Calculated properties

Task: estimate the optB88-vdW//r2SCAN+rVV10 result for Mo(CO)6 adsorbed on a full inhibitor layer of 1,2,4-triazole (bound by triazole + OH* → C2H2N3* + H2O; 3.4 per nm²), less one molecule per cell, on a-SiO2 with a surface OH coverage of 4.1 per nm² (1.45 nm² cell) (remark: not checked against measurements; one patch of a glass that a learned potential made; the slab has a lower form).
Answer: molecular E_ads, negative for exothermic adsorption -0.86 eV

Q: What does HSE06-D3(BJ)//r2SCAN+rVV10 give for tricarbonyl(trimethylenemethane)ruthenium adsorbed on a full inhibitor layer of 2,2,6,6-tetramethyl-3,5-heptanedione (enol) (bound by Hthd + NH2* → C11H19O2* + NH3; 1.7 per nm²) on a-Si3N4 with 4.3 NH2/nm² and 4.3 NH/nm² (1.16 nm² cell) (remark: not checked against measurements; one patch of a glass that a learned potential made; the slab has a lower form)?
A: The molecular E_ads, negative for exothermic adsorption is -0.51 eV.

Q: What does rev-vdW-DF2//r2SCAN+rVV10 give for ZrCl4 adsorbed on a full inhibitor layer of aniline (bound by aniline → C6H6N* + ½ H2; 2.0 per nm²), less one molecule per cell, on bare W(110) slab (1.48 nm² cell) (remark: not checked against measurements)?
A: The molecular E_ads, negative for exothermic adsorption is -3.44 eV.

Task: estimate the r2SCAN+rVV10 result for MoCl5 adsorbed on a full inhibitor layer of butanal (bound by butanal → C4H7O* + H*; 3.8 per nm²) on clean C54-TiSi2(001) (1.57 nm² cell) (remark: not checked against measurements; includes a rearrangement of the surface; the inhibitors move aside, over an unknown barrier; the slab has a lower form).
Answer: molecular E_ads, negative for exothermic adsorption -2.81 eV

Q: What does optB88-vdW//r2SCAN+rVV10 give for tricarbonyl(trimethylenemethane)ruthenium adsorbed on a full inhibitor layer of hexanethiol (bound by HexSH → C6H13S* + ½ H2; 5.7 per nm²) on bare Ru(0001) slab (1.57 nm² cell) (remark: not checked against measurements)?
A: The molecular E_ads, negative for exothermic adsorption is -0.41 eV.

Q: What does RPBE//r2SCAN+rVV10 give for tetraisopropoxohafnium adsorbed on bare Mo(110) slab (1.54 nm² cell) (remark: not checked against measurements)?
A: The molecular E_ads, negative for exothermic adsorption is 0.21 eV.

Q: What does rev-vdW-DF2//r2SCAN+rVV10 give for benzaldehyde adsorbed on bare TiN(100) surface (1.16 nm² cell) (remark: not checked against measurements)?
A: The molecular E_ads, negative for exothermic adsorption is -1.88 eV.

Q: What does rev-vdW-DF2//r2SCAN+rVV10 give for MoCl5 adsorbed on a full inhibitor layer of (dimethylamino)trimethylsilane (bound by SiMe3(NMe2) + H* → SiC3H9* + C2H7N; 2.7 per nm²) on amorphous WO3 with 4.1 OH per nm² (a model of tungsten's native oxide) (1.46 nm² cell) (remark: not checked against measurements; one patch of a glass that a learned potential made)?
A: The molecular E_ads, negative for exothermic adsorption is -0.44 eV.

Q: What does optB88-vdW//r2SCAN+rVV10 give for Mo(C6H6)2 adsorbed on AlN(0001) with three NH2 and one NH3 per four surface Al atoms (1.00 nm² cell) (remark: not checked against measurements; a structure isn't fully relaxed; the polar slab has an unscreened field)?
A: The molecular E_ads, negative for exothermic adsorption is -0.70 eV.

Task: estimate the HSE06-D3(BJ)//r2SCAN+rVV10 result for acetylacetone (enol) adsorbed on amorphous TiO2 with 4.1 OH per nm² (1.46 nm² cell) (remark: not checked against measurements; one patch of a glass that a learned potential made).
Answer: molecular E_ads, negative for exothermic adsorption -1.18 eV

Q: What does optB88-vdW//r2SCAN+rVV10 give for MoCl5 adsorbed on amorphous MoO3, OH coverage 4.1 nm⁻² (native MoOx model) (1.46 nm² cell) (remark: not checked against measurements; one patch of a glass that a learned potential made)?
A: The molecular E_ads, negative for exothermic adsorption is -1.20 eV.

Task: estimate the optB88-vdW//r2SCAN+rVV10 result for tetrakis(dimethylamido)hafnium adsorbed on a full inhibitor layer of trichloro(propyl)silane (bound by Si(nPr)Cl3 → SiC3H7Cl2* + Cl*; 2.0 per nm²), less one molecule per cell, on bare Cu(111) slab (1.48 nm² cell) (remark: not checked against measurements).
Answer: molecular E_ads, negative for exothermic adsorption -1.54 eV

Q: What does ωB97M-V//r2SCAN+rVV10 give for HfI4 adsorbed on a full inhibitor layer of ethanol (bound by EtOH + OH* → C2H5O* + H2O; 5.9 per nm²) on a-HfO2 with a surface OH coverage of 6.7 per nm² (1.19 nm² cell) (remark: not checked against measurements; one patch of a glass that a learned potential made)?
A: The molecular E_ads, negative for exothermic adsorption is -0.87 eV.

Q: What does ωB97M-V//r2SCAN+rVV10 give for Mo(CO)6 adsorbed on dimerized (100) face of Si0.5Ge0.5 (2×1 reconstruction, every dimer atom singly H-terminated) (1.22 nm² cell) (remark: not checked against measurements; one random arrangement of the alloy)?
A: The molecular E_ads, negative for exothermic adsorption is -0.52 eV.

Task: estimate the rev-vdW-DF2//r2SCAN+rVV10 result for tricarbonyl(trimethylenemethane)ruthenium adsorbed on bare Ir(111) (1.02 nm² cell) (remark: this method missed its lab check on desorption; the adsorbed molecule has a nearly broken bond).
Answer: molecular E_ads, negative for exothermic adsorption -2.99 eV

Q: What does rev-vdW-DF2//r2SCAN+rVV10 give for acetylacetone (enol) adsorbed on a-Al2O3 with a surface OH coverage of 7.2 per nm² (1.11 nm² cell) (remark: not checked against measurements; one patch of a glass that a learned potential made; the slab has a lower form)?
A: The molecular E_ads, negative for exothermic adsorption is -1.28 eV.

Task: estimate the RPBE//r2SCAN+rVV10 result for MoOCl4 adsorbed on bare Pt(111) slab (1.07 nm² cell) (remark: not checked against measurements; its electronic state is in doubt).
Answer: molecular E_ads, negative for exothermic adsorption 0.22 eV

Q: What does HSE06-D3(BJ)//r2SCAN+rVV10 give for GeH4 adsorbed on clean Si(100)-p(2×2) with buckled dimers (1.18 nm² cell) (remark: not checked against measurements)?
A: The molecular E_ads, negative for exothermic adsorption is -0.60 eV.

Q: What does HSE06-D3(BJ)//r2SCAN+rVV10 give for bis(ethylcyclopentadienyl)ruthenium adsorbed on a full inhibitor layer of ethanol (bound by EtOH + OH* → C2H5O* + H2O; 4.5 per nm²), less one molecule per cell, on hydroxylated m-ZrO2(-111) surface (4.5 bridging OH/nm²) (1.33 nm² cell) (remark: not checked against measurements)?
A: The molecular E_ads, negative for exothermic adsorption is -1.01 eV.

Q: What does r2SCAN+rVV10 give for HfCl4 adsorbed on a full inhibitor layer of aniline (bound by aniline + OH* → C6H6N* + H2O; 4.3 per nm²) on a-InGaZnO4 with a surface OH coverage of 6.9 per nm² (1.16 nm² cell) (remark: not checked against measurements; one patch of a glass that a learned potential made; the slab has a lower form)?
A: The molecular E_ads, negative for exothermic adsorption is -0.57 eV.

Q: What does HSE06-D3(BJ)//r2SCAN+rVV10 give for SiHCl3 adsorbed on clean Ge(100)-p(2×2) with buckled dimers (1.28 nm² cell) (remark: not checked against measurements)?
A: The molecular E_ads, negative for exothermic adsorption is -0.68 eV.